With harmonic transition-state theory on rev-vdW-DF2, we obtain for the reaction TiCpCl3* + Al(CH3)2* → TiCpCl2* + Al(CH3)2Cl* on Al-terminated γ-TiAl(110) (remark: this method missed its lab check on barriers; only an estimate, as no saddle converged) a lg(kf/s⁻¹) at 200 °C, site-normalised, unit coverages of 11.1, a lg(kf/s⁻¹) at 300 °C, site-normalised, unit coverages of 11.0, a lg(kf/s⁻¹) at 400 °C, site-normalised, unit coverages of 11.0 and a log10 of the reverse reaction rate per site in s⁻¹ at unit coverages and 300 °C of 2.4.
With rev-vdW-DF2, we obtain for the reaction Rh(C2H4)2Cp(g) + 49/2 H2O2(g) → Rh(s) + 9 CO2(g) + 31 H2O(g) (remark: this method missed its lab check, putting depositions too far uphill) an E_elec(products) − E_elec(reactants) of -76.84 eV, a ΔrG at 200 °C, pi = 1 bar for every gas of -86.54 eV, a ΔrG at 300 °C, pi = 1 bar for every gas of -88.47 eV and a ΔrG at 400 °C, pi = 1 bar for every gas of -90.34 eV.
With HSE06 on r2SCAN geometries, we obtain for an In atom (bonded to 5 O at 2.10 to 2.21 Å) in am-InGaZnO4 (defect-free, melt-quenched sample 5) (remark: such values missed their lab check, which had only other elements; a learned potential made the glass) a ¹¹⁵In nuclear quadrupole coupling constant (C_Q) of 131 MHz.
With rev-vdW-DF2, we obtain for the AlH(CH3)Cl adsorbate on the Al/Co-terminated CoAl(110) facet (remark: this method missed its lab check; some starts fell apart, so it may be short-lived) an E_ads (negative if bound) of -2.73 eV and a formation energy referenced to solid Al and gas-phase CH4, HCl and H2 of -2.76 eV.